First-principles data

1. GaAl3AsSb3 (P3m1), (11-20) surface, 10.7 Å film: DFT (LDA) computed VBM–CBM gap 0.95 eV
2. ordered Sn₀.₅Ge₀.₂₅Si₀.₂₅(101̄0) surface (#164), 14.6 Å film, hydrogen-capped: hybrid DFT (HSE06) computed VBM–CBM gap 0.00 eV
3. TaAu, (101) film, about 8 Å thick ({221} on the underlying cubic axes): hybrid DFT (HSE06) computed VBM–CBM gap 0.00 eV
4. Al6 Au1 Hf2 Ni2 Pt3 Zr4 (#8): DFT (LDA) computed VBM–CBM gap 0.00 eV
5. Pd8CuSi2 (Immm): TASK computed VBM–CBM gap 0.00 eV
6. Al1 Ba1 Ga3, (100)-oriented slab, about 11 Å thick, with In for the outermost Al: hybrid DFT (HSE06) computed VBM–CBM gap 0.00 eV
7. Ge1 Ni6 Zn2, (101̄0)-oriented slab, about 12 Å thick (on the ordered crystal's own axes), with Au for the outermost Ni: HISS computed VBM–CBM gap 0.00 eV
8. O8 Sb2 Ta1 V1 (#8): DFT (r2SCAN) computed VBM–CBM gap 1.36 eV
9. Ag1 Al15 Co3 Ni2 (#8): DFT-PBEsol computed VBM–CBM gap 0.00 eV
10. Al3 Cu3 Pt4(112̄0) surface (#156), 6.2 Å film: hybrid DFT (HSE06) computed VBM–CBM gap 0.00 eV
11. CuVO3 (Cm), (010) surface, 11.0 Å film: DFT-PBEsol (remark: doubtful: the gap is so narrow that the bands may be crossed or inverted) computed VBM–CBM gap 0.10 eV
12. ordered YNiAl₀.₅Ga₁.₅ (#8): DFT (LDA) computed VBM–CBM gap 0.00 eV